compound & symmetry & theory & result \\
\hline
MAX-phase Ti$_{2}$AlN & - & BEEF-vdW & average volume per atom 13.2 Å3/atom \\
CaIrO3 & Cmcm & r²SCANh & theoretical E$_{g}$^dir 1.15 eV \\